At the PET-OMat-S (machine-learned potential) level, BaHfV2O8 in P-3m1 shows a bulk modulus of 63 GPa.
At the DFT (PBEsol) level, Cd2HfZn3 in P4/mmm shows a bulk modulus of 88 GPa.
According to Stillinger-Weber (force field), CdHgZn2S4 in P-42m has a bulk modulus of 76 GPa.
At the BEEF-vdW level, L21 TiPd2In shows a bulk modulus of 132 GPa.
At the PET-OMAD-S (machine-learned potential) level, W5NbAl2 in P-4m2 shows a bulk modulus of 229 GPa.
According to DFT (PBEsol), TiVMoIr in F-43m has a bulk modulus of 253 GPa.
According to DFT (PBEsol), MoV2C2 in R-3m has a bulk modulus of 257 GPa.
According to DFT (PBEsol), Ba2NiCu in R3m has a bulk modulus of 19 GPa.
At the r2SCAN meta-GGA level, Mn4Fe2AlPb in I4/mmm (remark: doubtful) shows a bulk modulus of 86 GPa.
At the HSE06 hybrid DFT level, Cu2NiIn in P4/mmm shows a bulk modulus of 126 GPa.
At the DFT (PBEsol) level, Li4SrN2 in I4_1/amd shows a bulk modulus of 57 GPa.
At the PBE0 level, Rb2CaF4 in I4/mmm shows a bulk modulus of 37 GPa.
According to DFT-LDA, VMo3 in Fm-3m has a bulk modulus of 275 GPa.
According to EAM (force field), W3Mo3Pt2 in P-4m2 has a bulk modulus of 157 GPa.
According to HSE06 hybrid DFT, trimanganese silicide in Pm-3n (remark: doubtful) has a bulk modulus of 66 GPa.
According to DFT (PBEsol), CsCuCdSe2 in Cmme has a bulk modulus of 20 GPa.